First-principles data

1. Pd2PtGe2 [Cmc21]: DFT (PBEsol) volume per atom 15.5 A^3/atom
2. InPtRhHf [I-4m2]: MACE-MPA-0 (machine-learned potential) volume per atom 17.3 A^3/atom
3. GaFrSSe [P-1]: hybrid DFT (HSE06) volume per atom 35.1 A^3/atom
4. AlPd2Pt [I4/mcm]: DFT (r2SCAN) volume per atom 14.6 A^3/atom
5. Ru2MnMo2Ta [I4/mmm]: MACE-MPA-0 (machine-learned potential) volume per atom 14.7 A^3/atom
6. BiFe2SbO8 [Immm]: hybrid DFT (HSE06) (remark: not the ground state) volume per atom 11.5 A^3/atom
7. Ti2W10AlCu3 [Fmm2]: SevenNet-0 (machine-learned potential) volume per atom 15.1 A^3/atom
8. RhPt8 [I4/mmm]: DFT (r2SCAN) volume per atom 15.1 A^3/atom